Simulation summary

Calculations on a neutral Cu vacancy in BaCuBi [P63/mmc] (24-atom cell, from the pure elements) with hybrid DFT (HSE06) (remark: doubtful: it includes the strain energy of another functional's geometry) yield an E_form of 0.4 eV.
Calculations on neutral interstitial sulfur in TaSn4S7Se3 [No. 156] (45-atom supercell, elemental reference states) with r²SCAN+D3(BJ)-ATM yield an E_form of 1.5 eV.